We ran HSE06 hybrid DFT on RbNaLiP (space group #160) and found that its ρ is 2.134 g/cm^3, its ⟨dNN⟩ is 2.870 Å, its unit-cell edge length a is 4.619 Å, its c-axis length is 18.50 Å and its average distance from the P site to its 6 nearest neighbors is 2.745 Å.